Simulation summary

Task: estimate the DFT (r2SCAN) result for monoclinic Y3Al4Ge2 (yttrium aluminum germanide) (space group #12).
Answer: CIELAB lightness 79, CIELAB red-green coordinate a* 1, color parameter b* 5 and C* value in CIELAB color space 6

Task: estimate the DFT (r2SCAN) result for Sc2Mn3RhSi4 (space group P-4m2).
Answer: CIELAB lightness 76, CIELAB red-green coordinate a* 2, color parameter b* 1 and C* value in CIELAB color space 3